First-principles data

r2SCAN+U gives Fe$_{5}$F$_{14}$ (No. 5) a theoretical energy gap of 1.23 eV.
r2SCAN+rVV10 predicts that HfOF$_{2}$ (No. 98) has a theoretical energy gap of 6.00 eV.
r2SCAN gives Th$_{2}$Na$_{2}$K$_{3}$F$_{13}$ (No. 38) a theoretical energy gap of 6.00 eV.
r2SCAN predicts that LaTbNi4Sb4 (P4mm) (remark: 4f levels left out) has a theoretical energy gap of 0.00 eV.